Computed values

We ran HSE06 hybrid DFT on an H interstitial near the interface of fully strained Al₀.₅Ga₀.₅N on GaN(0001) (6.3 Å into the Al0.5Ga0.5N from interface 1, the Ga face, (0001), of GaN against Al0.5Ga0.5N, bonded to 1 Ga + 1 N at charge +1, bonded to 2 Al + 1 Ga at charge -1) (remark: one site in one model; the H stays a proton, with its electrons on the stack's own atoms; this method missed its lab check) and found that its Fermi contact coupling of 69Ga at the atom carrying the most spin, charge state 0 is 2145.0 MHz.

When an N vacancy near the interface of Al2SiO5 on GaN(0001) (0.8 Å into the GaN from interface 2, the N face, (000-1), of GaN against Al2SiO5, at a site bonded to 3 Ga + 1 Si) is calculated with HSE06 hybrid DFT (remark: one site in one model; this method missed its lab check), the Fermi contact coupling of 69Ga at the atom carrying the most spin, charge state -2 is 1567.0 MHz.